DFT results

With r2SCAN+rVV10 shifted to the HSE06 gap, we obtain for PdH₆C₄O₄ [P2₁/m, monoclinic] a theoretical energy difference ΔE (absorption onset minus band gap) of 2.15 eV, an E_onset (direct absorption, α = 10/μm) of 5.63 eV, a direct optical absorption coefficient α at λ = 589 nm of 0.00 per μm and an ideal solar cell efficiency for a 0.5 μm thick absorber with direct absorption only of 0.1 %.
Calculations on Ba₂ZrO₃ [Immm, orthorhombic] with r2SCAN yield an unsigned quadrupole coupling constant (QCC) of Zr of 86.7 MHz and a highest ν_NQR(Zr) of 25.5 MHz.
Calculations on Y₂TiAlN [P4/mmm, tetragonal] with r2SCAN yield a spectral reflectance R(λ) at 450 nm of 47 %, a spectral reflectance R(λ) at 550 nm of 47 %, a spectral reflectance R(λ) at 633 nm of 50 % and a spectral reflectance R(λ) at 650 nm of 50 %.
With r2SCAN, we obtain for Zr₂RhPd [Amm2, orthorhombic] a real part of the dielectric function at 633 nm of -1.4 and an imaginary part of the dielectric function at 633 nm of 21.
Calculations on Ti2NbSb [P4/mmm] with r2SCAN yield a second-order elastic constant C11 of 210 GPa, a second-order elastic constant C12 of 103 GPa, a second-order elastic constant C13 of 79.6 GPa, a second-order elastic constant C33 of 283 GPa, a second-order elastic constant C44 of 74.1 GPa and a second-order elastic constant C66 of 74.9 GPa.
Calculations on Pd₉In₂Sn [P4/mmm, tetragonal] with r2SCAN yield an imaginary part of the interband dielectric function at 3 eV of 11 and an imaginary part of the interband dielectric function at 5 eV of 5.1.
With r2SCAN with spin–orbit coupling, we obtain for Na4Y3ScO8 [R-3m] a r2SCAN Eg w/ SOC of 4.74 eV.
With r2SCAN+U, we obtain for SrBiMnFeO6 [R3] a Curie point of 144 K, a mean-field ordering temperature of 269 K, a Weiss temperature of 209 K and a spin-wave bandwidth of 95 meV.